Computed values

[optB88-vdW//rev-vdW-DF2] elementary step Mo(C6H6)2(NH3)* → Mo(C6H6)2* + NH3* on the Mo/N termination of β-Mo2N(001) (remark: the same calculation in rev-vdW-DF2 missed its lab check; an adsorbate's ring lies on the surface, and has nearly left its metal; no saddle, as the path falls straight to the products; the top lies below the separated reactants or products): maximum energy along the proposed reaction path, relative to the adsorbed reactant = 0.79 eV
[optB88-vdW//rev-vdW-DF2] reaction Al(N(CH3)2)(Cp)* → Al(Cp)* + N(CH3)2* on Al/Cu-terminated η2-CuAl(001) (axes b < c < a) (remark: the same calculation in rev-vdW-DF2 missed its lab check; no saddle was found on the path): maximum energy along the proposed reaction path, relative to the adsorbed reactant = 0.82 eV